Simulation summary

orthorhombic titanium disilicide (TiSi2) (#70), randomly distributed substitutional V on Ti sites, 2.9 defects per 100 lattice sites, i.e. 9% of the Ti sublattice
functional: GGA-PBEsol
closest V···V contact: 3.17 Å
smallest separation between any vanadium atom and its nearest titanium neighbour: 3.15 Å
smallest separation between any vanadium atom and its nearest silicon neighbour: 2.49 Å
closest Ti···Ti contact: 3.14 Å
smallest separation between any titanium atom and its nearest silicon neighbour: 2.52 Å
closest Si···Si contact: 2.47 Å